{"compound": "Ta2Hf2O9", "space_group": "No. 2", "method": "HSE06 hybrid DFT", "calculated energy band gap [eV]": 4.75}